Calculated properties

At the rigid-ion Morse (force field) level, Sn₂GeSiO₈ (space group Pm, #6) shows a cell volume per atom of 10.4 Å³ per atom.
At the GGA-PBEsol level, SnRuAs₂ (space group R3m, #160) (at 0.5 GPa) shows a D(E) averaged from about 0.2 eV below to about 0.2 eV above E_F of 0.594 states/eV per atom and a Fermi-surface average of v_F of 4.768 10⁵ m/s.